Calculated properties

Compound; Space group; Functional; Remark; Highest zone-center phonon frequency [cm-1]
tetragonal Mg6SiAl; P4/mmm; DFT-PBEsol; without LO-TO splitting; 282